According to RPBE at r²SCAN's lattice, a pair made of Be replacing Ga and O replacing As (Be_Ga–O_As) in zinc-blende GaAs (charge state 0, C_3v symmetry) has a mean distance from O to 3 Ga neighbours (for the defect's O, 64-site cell, one k-point) of 2.031 Å and a mean distance from Be to 3 As neighbours (for the defect's Be, 64-site cell, one k-point) of 2.194 Å.